DFT results

amorphous HfO₂ with 6.7 OH per 100 Å² of surface, MoCl5 adsorbed on a full inhibitor layer of butanethiol (bound by BuSH + OH* → C4H9S* + H2O; 3.3 per nm²), at a gas pressure of 10 Pa, in a 1.19 nm² simulation cell | transition-state theory on r²SCAN+rVV10 (remark: not checked against measurements; one patch of a glass that a learned potential made; with estimated vibrations) | log10 of the equilibrium fractional coverage of the molecular (non-dissociated) precursor state at 400 °C, ignoring its reactions -3.2
amorphous SiO2 with 4.1 OH per nm², tetrakis(dimethylamido)hafnium adsorbed on a full inhibitor layer of pivalic acid (bound by tBuCOOH + OH* → C5H9O2* + H2O; 2.8 per nm²), 1.45 nm² cell, gas at 10 Pa | transition-state theory on optB88-vdW//r²SCAN+rVV10 (remark: not checked against measurements; one patch of a glass that a learned potential made; the slab has a lower form; with estimated vibrations) | log10 of the equilibrium fractional coverage of the molecular (non-dissociated) precursor state at 250 °C, ignoring its reactions -5.1
clean (110) facet of W, tetrakis(dimethylamido)zirconium adsorbed on a full inhibitor layer of bis(dimethylamino)dimethylsilane (bound by SiMe2(NMe2)2 → SiC4H12N* + C2H6N*; 1.3 per nm²), less one molecule per cell,, at a gas pressure of 10 Pa, in a 1.48 nm² simulation cell | transition-state theory on rev-vdW-DF2//r²SCAN+rVV10 (remark: not checked against measurements; its electronic state is in doubt; with estimated vibrations) | log10 of the equilibrium fractional coverage of the molecular (non-dissociated) precursor state at 250 °C, ignoring its reactions -0.1
amorphous Al2O3 with 7.2 OH per nm², bis(cyclopentadienyl)dihydridomolybdenum adsorbed on a full inhibitor layer of aniline (bound by aniline + OH* → C6H6N* + H2O; 4.5 per nm²), less one molecule per cell,, 1.11 nm² cell, gas at 10 Pa | transition-state theory on rev-vdW-DF2//r²SCAN+rVV10 (remark: not checked against measurements; one patch of a glass that a learned potential made; the slab has a lower form; with estimated vibrations) | log10 of the equilibrium fractional coverage of the molecular (non-dissociated) precursor state at 250 °C, ignoring its reactions -8.4
clean (110) facet of Mo, MoO2Cl2 adsorbed on a full inhibitor layer of butylamine (bound by BuNH2 → C4H10N* + ½ H2; 5.9 per nm²), less one molecule per cell,, at a gas pressure of 10 Pa, in a 1.54 nm² simulation cell | transition-state theory on optB88-vdW//r²SCAN+rVV10 (remark: not checked against measurements; it binds more strongly between the inhibitors; the adsorbed precursor is ionized, so this holds only at about one per cell; with estimated vibrations) | log10 of the equilibrium fractional coverage of the molecular (non-dissociated) precursor state at 400 °C, ignoring its reactions -5.6
Cu₂O(100) slab with 5.6 bridge-bonded OH per nm² (native Cu oxide model), tetrakis(dimethylamido)hafnium adsorbed on a full inhibitor layer of ethanol (bound by EtOH + OH* → C2H5O* + H2O; 5.6 per nm²), at a gas pressure of 10 Pa, in a 1.43 nm² simulation cell | transition-state theory on rev-vdW-DF2//r²SCAN+rVV10 (remark: not checked against measurements; with estimated vibrations) | log10 of the equilibrium fractional coverage of the molecular (non-dissociated) precursor state at 250 °C, ignoring its reactions -11.1
clean (0001) facet of Ru, (cyclopentadienyl)trimethoxohafnium adsorbed on a full inhibitor layer of butanethiol (bound by BuSH → C4H9S* + ½ H2; 5.7 per nm²), at a gas pressure of 10 Pa, in a 1.57 nm² simulation cell | transition-state theory on r²SCAN+rVV10 (remark: not checked against measurements; with estimated vibrations) | log10 of the equilibrium fractional coverage of the molecular (non-dissociated) precursor state at 250 °C, ignoring its reactions -10.0
amorphous Si₃N₄, surface groups: 4.3 NH₂/nm² + 4.3 NH/nm², bis(acetylacetonato)dioxomolybdenum adsorbed on a full inhibitor layer of acetylacetone (enol) (bound by Hacac + NH2* → C5H7O2* + NH3; 3.4 per nm²), less one molecule per cell,, at a gas pressure of 10 Pa, in a 1.16 nm² simulation cell | transition-state theory on HSE06-D3(BJ)//r²SCAN+rVV10 (remark: not checked against measurements; crowded by its periodic images; one patch of a glass that a learned potential made; the slab has a lower form; with estimated vibrations) | log10 of the equilibrium fractional coverage of the molecular (non-dissociated) precursor state at 250 °C, ignoring its reactions -4.5